Computed values

[DFT-HSE06] PtCaN (P42/mmc, no. 131): lowest optical phonon at the zone centre (negative if imaginary) = 61.79 cm⁻¹
[PET-OMat-S (machine-learned potential)] Al3Mo4 (I4/mmm, no. 139): lowest optical phonon at the zone centre (negative if imaginary) = 104.2 cm⁻¹